Computed values

- tetragonal MnV₂O₄ in I4₁/a, no. 88: r²SCAN+U net magnetization 0.14 μ_B/atom; vs experiment: MnV2O4 (spinel, Fd-3m): saturation moment per atom 0.3 μB (4.2 K)
- SbO(AsO₄) in P2₁2₁2₁, no. 19: r2SCAN net magnetization 0.00 μ_B/atom
- BaHfSnTe₅ in Pm, no. 6: r2SCAN net magnetization 0.00 μ_B/atom
- Ti2Se5 in Cmcm: r²SCAN+rVV10 net magnetization 0.00 μ_B/atom
- ScNiGa in Pnma: r2SCAN net magnetization 0.00 μ_B/atom
- Ni₄CoGeO₈ in F4̄3m, no. 216: r²SCAN+U net magnetization 0.21 μ_B/atom
- NiFeHfO₅ in P1̄, no. 2: r²SCAN+U (remark: the magnetic order is undecided) net magnetization 0.50 μ_B/atom
- LiNiB in P2₁/c, no. 14: r2SCAN net magnetization 0.00 μ_B/atom